compound & space group & case & method & remark & result \\
\hline
product-side complex on the gas-phase ligand-exchange pathway from GaH(C2H5)2 + BH3 to GaH2(C2H5) + BH2CH2CH3 & - & singlet spin state & ωB97M-V//ωB97X-D3(BJ) & not checked against measurements & ΔH_298 with respect to the isolated reactants -146.0 kJ/mol \\
the reaction Ru(EtCp)(dmpd)* + O* → Ru(dmpd)* + cyclo[C(CH2CH3)(O)CHCHCHCH]* on Ru(10-15) precovered with 5.9 O per nm² & - & 1.69 nm² cell, dmpd: 2,4-dimethylpentadienyl & rev-vdW-DF2 & the barrier may be far too high, as the path may not begin at the reactant's lowest pose; the layer rearranges into a higher form than its reference, and a lower one may exist; the search may have missed a lower arrangement of the layer; the barrier may be too low, as DFT didn't follow the whole path; DFT didn't follow the whole path; the saddle is mainly another motion than the bond's breaking & r(Ru···C) of the scissile bond in the transition structure 2.30 Å; C···O distance in the TS geometry (bond making) 1.44 Å; imaginary frequency of the transition state (magnitude, rigid slab) 56 cm^-1; net adsorbate charge at the transition state from Bader analysis -0.41 e; ZPE correction to Ea,fwd 0.00 eV \\
non-crystalline In–Ga–Zn oxide with [In]:[Ga]:[Zn] = 2:3:1 & - & O atom (bonded to 2 In and 1 Ga; to 1 In, 1 Ga and 1 Zn without the defect; 2.42 Å from the defect) at an O vacancy (charge +2; the missing O was bonded to 3 In; nearest metals In at 2.2 Å, In at 2.4 Å, In at 2.7 Å, Ga at 2.8 Å and Zn at 3.3 Å) & LAK on r2SCAN geometries & such values missed their lab check; a learned potential made the glass & ¹⁷O NMR quadrupolar coupling parameter C_Q 5.85 MHz \\
zinc oxide & P63mc, no. 186 & wurtzite phase, (0001) biaxial tension, equal in-plane strains, zero stress normal to the plane & r²SCAN & - & M_biaxial (small-strain limit) 227 GPa \\
(011)-twinned MnP-type NiSi with Si replaced by W at the twin boundary & - & areal solute density 1.51 atoms/nm² & LAK + Landauer transport & the same calculation in r2SCAN missed its lab check on pure metals' clean boundaries; the solute changed the boundary's structure; may not be converged & increase in resistance-area product over the clean boundary 0.14 fΩ m²; Sharvin-corrected specific resistance 2.03 fΩ m²; mean electron reflectivity 53.2 %; Landauer conductance per unit area 0.2621 ×10¹⁵ S/m² \\
O vacancy near the interface of HfO2 on SiO2 on Si(001) & - & 0.4 Å deep in a-SiO2 beyond interface no. 3 (second interface of SiO2 with HfO2), 2 Hf and 1 Si around the site & HISS & one site in one model; shallow levels aren't counted & Fermi-level-independent charge state within the band gap of Si 0.00 e \\
interstitial F at the coincidence interface of Pnma NiSi(010) with Ta-terminated WC-type TaN(0001) & - & one solute per 1.42 nm² of interface, lattice-matched at 5:19 surface cells with a 7.4° twist, mismatch strain of 3.5% and -3% taken up by TaN & r²SCAN & this method missed its lab check; an idealized interface, with no sites tried inside the TaN; the host has moments that may be an artifact; the conductor would break within itself first & change in ideal work of separation per segregant atom, Rice-Wang thermodynamic model, segregant on the NiSi fracture surface (negative if embrittling) -2.40 eV; solute-induced change in the work of separation per unit area, with the solute left on the NiSi fracture surface -0.27 J/m^2 \\
Al-on-Ga substitutional defect near the amorphous HfO2/amorphous InGaZnO4 heterointerface & - & a-InGaZnO4 side of interface 1, d = 2.9 Å & HISS & one site in one model; a metastable level in HSE06; involves a charge at which the stack's own anions bond to each other; the same calculation in HSE06 missed its lab check & thermodynamic transition level ε(+2/+1) relative to the valence band maximum of amorphous InGaZnO4 1.76 eV \\
aqueous conversion of [Fe(C2H4NO2)(OH)(H2O)3] (octahedral, quintet, ligand bound by 1 amine N and 1 carboxyl O) to [Fe(C2H4NO2)(OH)(H2O)] (tetrahedral, quintet, ligand bound by 1 amine N and 1 carboxyl O) & - & balanced by liquid water; ligand, in any protonation state: glycinate & ωB97M-V/SMD//B3LYP-D4 with no outer waters & not checked against measurements & ΔG° at 25 °C 7.8 kJ/mol \\
AuAl2 & Fm-3m & Rh migration by the vacancy mechanism, on Al's site, paired with a vacancy of Al & r²SCAN & this method missed its lab check & Ea for diffusion at constant cv 0.80 eV \\
ZnEt2 adsorbed on bare GaSb(110) & - & coverage 0.63 per nm², reacted: split into ZnC2H5 (on Sb) and C2H5 (on Ga), 1 Zn-C bond opened & r2SCAN+rVV10 & this method missed its lab check; other products may be lower & energy of reactive adsorption from the gas phase, negative for exothermic adsorption -1.41 eV \\
alpha-quartz SiO2 & P3221 & vacancy of O next to a vacancy of O, net spin 0 μB at charge +2 and 1 μB at charge +1 & r²SCAN & one charge is never the lowest (negative U); an unsure charge correction; this method missed its lab check & E(2+/1+) - E_VBM 2.66 eV; E_CBM - E(2+/1+) 3.95 eV \\